Computed values

formula; system; method; remark; shortest Sn–N bond [Å]; maximum bond distance r_max(Sn–N) [Å]; internuclear distance of the tin-carbon bond [Å]; d_min(Sn_ads–O_surf) [Å]; maximum Sn–O bond distance to the substrate [Å]; Δz above the uppermost heavy atom of the adsorbate-free surface [Å]
hydroxylated wurtzite ZnO(0001) (5.6 bridging OH/nm²); "Sn atom (in C7H19N2Sn; bonded to 2 N and C, and to 2 O of the surface) of the adsorbed product of the step O-H* + Sn(iPr)(NMe2)3 → O-Sn(iPr)(NMe2)2* + HNMe2, areal coverage of 0.92 per square nanometer"; r2SCAN+rVV10; "the slab has an unscreened polarization field; the product may have lower forms"; 2.17; 2.20; 2.19; 1.98; 2.10; 1.4